Calculated properties

AuCu2S4Si [No. 121] by MACE-MPA-0 (machine-learned potential) => G_VRH 20.72 GPa, Hill Young's modulus E_H 56.88 GPa, C11 92.62 GPa, C12 69.18 GPa, C13 65.58 GPa, C33 86.75 GPa
MgCo3O6 [C2/m], Rh substituting for Co (site 1 of 2), 1 in 9 by DFT-PBEsol => density of states within about 0.4 eV of the Fermi energy 0.695 states/eV per atom, spin polarisation in the vicinity of the Fermi level -34.96 %, total magnetization of the cell 2.948 Bohr magnetons, largest on-site spin moment 0.267 Bohr magnetons
URhSn [P-62m] by DFT-PBEsol => formation energy per atom -0.38 eV atom⁻¹
CuHf4Pd [No. 65] by DFT (r2SCAN) => density of states within about 0.4 eV of the Fermi energy 0.597 states/eV per atom